DFT results

With DFT-r2SCAN, we obtain for Y6CoO12 in R-3 an energy of formation of -3.16 eV/atom.

Calculations on GaNbTiC in #187 with DFT-r2SCAN yield an energy of formation of -0.79 eV/atom.

With PET-OMat-S (machine-learned potential), we obtain for half-Heusler NiLuSb an energy of formation of -0.88 eV/atom.

With DFT-r2SCAN, we obtain for AgCsTe in #187 an energy of formation of -0.79 eV/atom.

Calculations on MoNbSi in #69 with PET-OMAD-S (machine-learned potential) yield an energy of formation of -0.49 eV/atom.

Calculations on WTi2Mg in #123 with RPA@r2SCAN yield an energy of formation of 0.09 eV/atom.

Calculations on ZnTiTa in P4/nmm with MACE-MPA-0 (machine-learned potential) yield an energy of formation of -0.08 eV/atom.

With RPA@r2SCAN, we obtain for ZrCu2Sn in Fm-3m an energy of formation of -0.23 eV/atom.

With MS1, we obtain for Ru3VB in #221 an energy of formation of -0.04 eV/atom.

With DFT-r2SCAN, we obtain for V2Hf2CN3 in #25 an energy of formation of -1.36 eV/atom.

Calculations on InAl2Y3N6 in #12 with DFT-r2SCAN yield an energy of formation of -1.19 eV/atom.

Calculations on PtLi5 in #189 with DFT-r2SCAN yield an energy of formation of -0.28 eV/atom.